Computed values

Formula; System; Method; Remark; O 1s XPS binding energy shift (initial-state approximation) referenced to the mean of all O sites in the defect-free film [eV]; ΔE_B(O 1s, initial state) with respect to the same site in the defect-free cell [eV]
amorphous InGaZnO4 cooled from the melt at 270 K/ps; "O atom (bonded to 2 Ga and 1 Zn; 3.56 Å from the defect) at an O vacancy (charge +2; the missing O was bonded to 1 Ga and 2 Zn; nearest metals Ga at 2.0 Å, Ga at 3.0 Å, Zn at 3.0 Å, Zn at 3.0 Å and Ga at 3.1 Å)"; r2SCAN; "not checked against measurements; a learned potential made the glass; includes a lasting rearrangement of the glass; without the cell's charged background, about 0.2 eV higher per unit of positive charge; with the core hole its sign may differ"; -0.02; -0.09